DFT results

monoclinic HfO2 (P21/c), C on O's site next to interstitial H, charge 0, spin 1/2, on the O site with 3 Hf at a mean 2.08 Å, about C1 symmetry, nucleus: O with 3 Hf at 2.05 to 2.13 Å, 2.86 Å from the atom with the most spin | HSE (remark: this charge is never the stable one) | net p spin on the atom (in its PAW sphere): 0.024 electrons
α-quartz SiO2 (P3221), C on Si's site next to Sn on Si's site, charge +1, spin 1/2, about C1 symmetry, nucleus: O with 1 Si at 1.67 Å, with the most spin | HSE | net p spin on the atom (in its PAW sphere): 0.720 electrons